Computed values

WC gives Ge1 Hg2 P4 Si1 in I$\bar{4}$ a formation energy of -0.1 eV per atom.

PET-MAD-S 1.6 (machine-learned potential) gives Fr1 In1 O2 in I$\bar{4}$2d (uniaxial strain ε = -1% along [100]) a volume of 22 Å³ per atom.

vdW-DF3-opt1 predicts that Ag2 Ge4 Pd1 Pt1 Sr2 in C222 has a volume of 20 Å³ per atom.

vdW-DF3-opt1 gives Ge1 S1 Sn1 Te1 in Pmn2$_{1}$ a volume of 26 Å³ per atom.